At the HISS level, Ag3AuBa8 (space group #166) shows a density of states within about 0.4 eV of the Fermi level of 0.887 states/eV per atom. According to DFT-PBEsol, a neutral carbon interstitial in Cu4Ga8Y (space group #12) (supercell of 26 atoms) has a density of states within about 0.4 eV of the Fermi level of 0.274 states/eV per atom.